First-principles data

DFT (r2SCAN) gives a sheet of GaInS2 (remark: doubtful) an electron affinity χ of 4.41 eV.
PBE+D3 gives a sheet of As4S3Se3 (-1% in-plane biaxial strain) (remark: doubtful) an electron affinity χ of 4.20 eV.